{"compound": "CoGe2", "space_group": "Fm-3m", "method": "RPA@r2SCAN", "energy relative to the I4/mcm structure [meV/atom]": 19.46}